Computed values

[r2SCAN] Sc3Re2GeB2 (Fmm2): largest atomic magnetic moment = 0.05 Bohr magnetons, Js = 0.03 T, absolute spin polarisation at the Fermi level = 20 %
[r2SCAN+U] Cs4Cu2HgO4 (C2/m): K0 = 24 GPa